First-principles data

When a neutral Pd-on-Hf antisite in Hf2VPd9 (P4/mmm) (24-atom cell, from the pure elements) is calculated with r2SCAN (remark: doubtful), the energy of formation is 3.28 eV.
When Sc substituting for Pt in Pt2Al3 (P-3m1) (1 in 18) is calculated with r2SCAN+SOC (remark: doubtful: it includes the strain energy of another functional's geometry), the substitutional energy is 3.86 eV.